We ran optB86b-vdW on a freestanding sheet of HfSeTe (P3m1, trigonal) (2L) and found that its cleavage energy E<sub>cl</sub> is 0.38 J m-2.
When a freestanding sheet of GeSb<sub>2</sub>Se<sub>4</sub> (R3m, rhombohedral) (1 monolayer) is calculated with revTPSS (remark: doubtful), the ionization potential is 4.84 eV.
We ran HSE06@PBE on the (100) surface plane of ordered Ge<sub>0.25</sub>Si<sub>0.75</sub> (Pmn2<sub>1</sub>, orthorhombic) (H-capped slab of thickness 11.6 Å) and found that its theoretical E<sub>gap</sub> is 1.57 eV.
We ran DFT (PBE) on Pb incorporated on the In sublattice (next to 4 Sb) in AsGa<sub>4</sub>In<sub>2</sub>Sb<sub>5</sub> (Pm, monoclinic) (1 out of 4) and found that its density of states N(E) averaged over approximately E<sub>F</sub> ± 0.4 eV is 0.139 states/eV per atom.